orthorhombic Mn₂O₇Si₂ (Cmcm) by r²SCAN+U → 3d-projected electron count per Mn site in the occupied bands 4.9, band center ε_3d − E_VBM of occupied Mn states -3.58 eV, 3p-projected electron count per Si site in the occupied bands 0.9, band center ε_3p − E_VBM of occupied Si states -4.94 eV, 2p-projected electron count per O site in the occupied bands 5.1, band center ε_2p − E_VBM of occupied O states -3.45 eV
orthorhombic Ga₅MnV (Cmmm) by r²SCAN → 4p-projected electron count per Ga site in the occupied bands 2.2, occupied Ga 4p band centre relative to EF -4.08 eV
rhombohedral Cl₆GaTl₂Y (R3̄) by r²SCAN+rVV10 → 6s-projected electron count per Tl site in the occupied bands 2.0, band center ε_6s − E_VBM of occupied Tl states -3.61 eV, 6p-projected electron count per Tl site in the occupied bands 0.6, 4d-projected electron count per Y site in the occupied bands 1.6, 4s-projected electron count per Ga site in the occupied bands 1.9, band center ε_4s − E_VBM of occupied Ga states -2.37 eV
K2WOCl5 (I4mm) by r²SCAN+U+rVV10 → 3p-projected electron count per Cl site in the occupied bands 5.5, band center ε_3p − E_VBM of occupied Cl states -2.19 eV
monoclinic AlBi₂BrCl₄Te₂ (C2/c) by r²SCAN+rVV10 → 5p-projected electron count per Te site in the occupied bands 4.1, band center ε_5p − E_VBM of occupied Te states -1.82 eV, 4p-projected electron count per Br site in the occupied bands 5.5, band center ε_4p − E_VBM of occupied Br states -2.24 eV, 3p-projected electron count per Cl site in the occupied bands 5.5, band center ε_3p − E_VBM of occupied Cl states -2.83 eV
cubic AlAu₇ (Fm3̄m) by r²SCAN → 5d-projected electron count per Au site in the occupied bands 9.7, occupied Au 5d band centre relative to EF -4.59 eV, 3p-projected electron count per Al site in the occupied bands 2.5, occupied Al 3p band centre relative to EF -4.32 eV
Sr3Au3Ga8 (C2/m) by r²SCAN → 5d-projected electron count per Au site in the occupied bands 9.6, occupied Au 5d band centre relative to EF -5.06 eV, 4s-projected electron count per Ga site in the occupied bands 1.3, occupied Ga 4s band centre relative to EF -6.20 eV, 4p-projected electron count per Ga site in the occupied bands 2.3, occupied Ga 4p band centre relative to EF -3.11 eV
hexagonal FO₁₂P₃Sr₅ (P6₃/m) by r²SCAN → 3p-projected electron count per P site in the occupied bands 1.0, band center ε_3p − E_VBM of occupied P states -4.48 eV, 2p-projected electron count per O site in the occupied bands 5.1, band center ε_2p − E_VBM of occupied O states -2.16 eV, 2p-projected electron count per F site in the occupied bands 5.8, band center ε_2p − E_VBM of occupied F states -2.56 eV
monoclinic CsO₃PuRb (C2/c) by r²SCAN+U → 5p-projected electron count per Cs site in the occupied bands 5.9, band center ε_5p − E_VBM of occupied Cs states -8.33 eV, 4p-projected electron count per Rb site in the occupied bands 6.0, band center ε_4p − E_VBM of occupied Rb states -11.65 eV, 6d-projected electron count per Pu site in the occupied bands 1.6, band center ε_6d − E_VBM of occupied Pu states -3.02 eV
triclinic C₆H₆ClCuNO₃ (P1̄) by r²SCAN+rVV10 → 2p-projected electron count per C site in the occupied bands 2.5, band center ε_2p − E_VBM of occupied C states -5.54 eV, 2p-projected electron count per O site in the occupied bands 4.8, band center ε_2p − E_VBM of occupied O states -4.62 eV, 3p-projected electron count per Cl site in the occupied bands 5.6, band center ε_3p − E_VBM of occupied Cl states -2.04 eV
VO(AsO4) (Pna21) by r²SCAN → 2p-projected electron count per O site in the occupied bands 4.8, band center ε_2p − E_VBM of occupied O states -2.46 eV
monoclinic K₂N₄O₁₂Pd (P2₁/c) by r²SCAN → 3p-projected electron count per K site in the occupied bands 6.0, band center ε_3p − E_VBM of occupied K states -12.04 eV, 4d-projected electron count per Pd site in the occupied bands 8.6, band center ε_4d − E_VBM of occupied Pd states -1.52 eV, 2p-projected electron count per N site in the occupied bands 1.8, band center ε_2p − E_VBM of occupied N states -8.58 eV